DFT results

rVV10 gives 1T-TiS2 (P-3m1) (+3.6% shear deformation between [1-100] and [11-20]) a D(E) averaged from about 0.2 eV below to about 0.2 eV above EF of 0.154 states/eV per atom, a Fermi-surface average of vF of 2.520 10⁵ m/s, a strain energy of 4.165 meV/atom and a τ of 1.916 GPa.
BLYP predicts that MgHg2SSe2 (P3m1) has a D(E) averaged from about 0.2 eV below to about 0.2 eV above EF of 0.504 states/eV per atom.
rev-vdW-DF2 gives HfZr3C2N2 (Pmmm) a D(E) averaged from about 0.2 eV below to about 0.2 eV above EF of 0.243 states/eV per atom.
r²SCAN+rVV10 predicts that Co2N (Pnnm) (+5.4% shear strain between [001] and [100]) has a D(E) averaged from about 0.2 eV below to about 0.2 eV above EF of 0.789 states/eV per atom, a strain energy of 9.610 meV/atom and a τ of 6.407 GPa.